With r²SCAN, we obtain for wurtzite Zn₀.₆₇Mg₀.₃₃O doped with Li on 4.17% of cation sites and charge-compensated by vacancies on 2.08% of the O sites (fully relaxed Zn₃₀Mg₁₆Li₂O₄₇ supercell, one special quasi-random structure) (remark: not checked against measurements) a kt2 (electromechanical coupling) of 13.6 %. With r²SCAN, we obtain for wurtzite GaN with Zn on 16.7% of the cation sites and Nb on 8.33% of the cation sites (stress-free, one quasi-random Ga36Zn8Nb4N48 cell) (remark: not checked against measurements) a kt2 (electromechanical coupling) of 1.9 %. With PBEsol, we obtain for wurtzite AlN co-doped with Zn (4.17% of cation sites) and Si (4.17% of cation sites) (fully relaxed Al₄₄Zn₂Si₂N₄₈ supercell, one special quasi-random structure) (remark: the same calculation in r2SCAN+rVV10 missed its lab check) a kt2 (electromechanical coupling) of 6.9 %. With LDA, we obtain for wurtzite AlN co-doped with Mg (16.7% of cation sites) and Ta (8.33% of cation sites) ((0001) film, εxx = εyy = +2%, single SQS cell (Al₃₆Mg₈Ta₄N₄₈)) (remark: the same calculation in r2SCAN+rVV10 missed its lab check) a kt2 (electromechanical coupling) of 24.4 %. Calculations on wurtzite GaN with Mg on 8.33% of the cation sites and O on 8.33% of the anion sites (stress-free, one quasi-random Ga44Mg4N44O4 cell) with r2SCAN+rVV10 (remark: not checked against measurements) yield a kt2 (electromechanical coupling) of 2.2 %. With HSE06, we obtain for wurtzite Al₀.₆₇Sc₀.₃₃N alloyed with Ga at 8.33% of the cation sites (fully relaxed Al₂₈Sc₁₆Ga₄N₄₈ supercell, one special quasi-random structure) (remark: the same calculation in r2SCAN+rVV10 missed its lab check) a kt2 (electromechanical coupling) of 19.9 %. With r2SCAN+rVV10, we obtain for wurtzite Al₀.₆₇Sc₀.₃₃N alloyed with La at 8.33% of the cation sites ((0001) film, εxx = εyy = +1%, single SQS cell (Al₂₈Sc₁₆La₄N₄₈)) (remark: this method missed its lab check) a kt2 (electromechanical coupling) of 20.1 %. With LDA, we obtain for wz-AlN with Si and compensating vacancies on 6.25% and 2.08% of the cation lattice sites, respectively (fully relaxed Al₄₄Si₃N₄₈ supercell, one special quasi-random structure) (remark: the same calculation in r2SCAN+rVV10 missed its lab check) a kt2 (electromechanical coupling) of 8.1 %. With r²SCAN, we obtain for wurtzite AlN co-doped with Ca (16.7% of cation sites) and Si (16.7% of cation sites) ((0001) film, εxx = εyy = -1%, single SQS cell (Al₃₂Ca₈Si₈N₄₈)) (remark: the same calculation in r2SCAN+rVV10 missed its lab check; functionals disagree widely) a kt2 (electromechanical coupling) of 1.0 %. With r2SCAN+rVV10, we obtain for wurtzite AlN alloyed with B at 4.17% of the cation sites ((0001) film, εxx = εyy = +3%, single SQS cell (Al₄₆B₂N₄₈)) (remark: this method missed its lab check) a kt2 (electromechanical coupling) of 14.7 %. Calculations on wurtzite AlN with Li on 8.33% of the cation sites and P on 8.33% of the cation sites (stress-free, one quasi-random Al40Li4P4N48 cell) with HSE06 (remark: the same calculation in r2SCAN+rVV10 missed its lab check) yield a kt2 (electromechanical coupling) of 5.1 %. Calculations on wurtzite AlN co-doped with Mg (16.7% of cation sites) and Ti (16.7% of cation sites) ((0001) film, εxx = εyy = +3%, single SQS cell (Al₃₂Mg₈Ti₈N₄₈)) with r2SCAN+rVV10 (remark: this method missed its lab check; functionals disagree widely) yield a kt2 (electromechanical coupling) of 34.3 %.